Calculated properties

Calculations on ThPb (space group #141) with HSE06 (remark: doubtful: it includes the strain energy of another functional's geometry) yield a relative total energy (P4/mmm phase taken as zero) of 48.31 meV per atom.